Compound; Space group; Case; Functional; Remark; Result
MgZn2O3; Cmc21; neutral O vacancy (site 3 of 3), 24-atom cell, from the pure elements; DFT-r2SCAN; doubtful: it includes the strain energy of another functional's geometry; formation energy 4.9 eV
tetragonal In3Ga2P5; #119; -; DFT (LDA); -; electron band mass 0.07 m₀
α-Co2Si; -; Ni_Co (site 1 of 2), 1/16 substitution; DFT-PBEsol; -; substitution energy E_sub -0.1 eV
cubic Si4GeC3; #215; -; PET-OMat-S (machine-learned potential); -; cell volume per atom 13 Å3/atom
monoclinic SnSi3; #12; (100) facet, film thickness: 13.2 Å, termination: H; DFT-r2SCAN; -; VBM depth below vacuum 4.8 eV
hexagonal WSSe; #187; -; rev-vdW-DF2; -; "length of lattice vector a 3.233 angstrom; lattice constant c 12.76 angstrom"
In2PSb; R3m; (11-20) surface, 6.6 Å film; DFT-PBEsol; -; VBM depth below vacuum 4.9 eV
orthorhombic Sr2Pd3AuGe4; #21; -; PET-MAD-S 1.6 (machine-learned potential); -; cell volume per atom 20 Å3/atom
cubic Cs2CaHgF6; #225; -; DFT-PBE; -; incompressibility 49 GPa
rhombohedral ZnGeN2; #160; V_Zn[0], -0.8% biaxial strain in the (0001) plane of the ordered structure, 28-atom supercell, referenced to the pure elements; DFT-PBEsol; -; formation energy 4.0 eV
LiOH; -; V_H[0] in a sheet, 24-atom simulation cell; DFT-r2SCAN; doubtful; EA 3.7 eV
InGaS3; C2/m; (110) surface, 11.0 Å film; DFT-PBEsol; -; EA 5.3 eV
monoclinic K2Se3; #9; Sb_Se (5-fold site), 1/18 substitution; DFT (LDA); doubtful: the moment doesn't fit the electron count, so bands are partly filled on this k-mesh; "total spin moment per cell 0.840 μ_B; highest spin magnetic moment among all atomic sites 0.369 μ_B"
rhombohedral Mg2GeSiO6; #146; Cu_Mg (site 2 of 2), 1/8 substitution; DFT (LDA); -; substitution energy E_sub 5.5 eV
monoclinic Sn2SSe; #11; two-dimensional structure, layer count 2; rev-vdW-DF2; doubtful; cleavage energy 0.5 J/m²
monoclinic InGaAl4As4Sb2; #8; -; PET-OMat-S+D3(BJ) (machine-learned potential); -; "G_VRH 32.48 GPa; VRH-averaged elastic modulus E 82.91 GPa; ω_max(Γ) of the simulation cell 356.0 1/cm; alloy formation enthalpy from the Imm2 parent compounds GaAl2As2Sb and InAl2As2Sb 3.545 meV/atom; Poisson's ratio from the Hill-averaged bulk and shear moduli 0.276; theoretical Vickers hardness (H_v, empirical model) 4.905 GPa"
rhombohedral BiSbSeTe2; #160; -; LAK; -; calculated VBM–CBM gap 0.5 eV
Ti4Co7Ge6; Im-3m; neutral Ti-on-Co antisite (6-fold site), 34-atom cell; DFT (LDA); -; density of states within about 0.4 eV of the Fermi energy 0.640 states/eV per atom
orthorhombic Mg14HfSn; #38; V_Mg[0] (site 5 of 7), 32-atom simulation cell; DFT-PBE; -; density of states within about 0.4 eV of the Fermi energy 0.497 states/eV per atom
monoclinic Fe4Co; #12; (001) facet, d_slab = 10.3 Å; DFT-r2SCAN; doubtful: it includes the strain energy of another functional's geometry; surface energy γ 3.8 J/m²
TiSn2SSe5; Cm; sheet, 1 layer; DFT (LDA); doubtful; work function φ 5.8 eV
CdCl2-type CoCl2; -; two-dimensional structure, 1 layer thick; rev-vdW-DF2; -; EA 6.3 eV
Na2SO4-III; -; V_Na[0] (4-fold site), 28-atom simulation cell; RPBE; -; "calculated largest eigenvalue gap in the neighborhood of the Fermi level 5.601 eV; calculated HOMO-LUMO energy gap ΔE_HL 0.000 eV"
tetragonal CaMnSi; #129; (100) facet, d_slab = 9.7 Å; DFT (LDA); doubtful: it includes the strain energy of another functional's geometry; surface energy γ 1.5 J/m²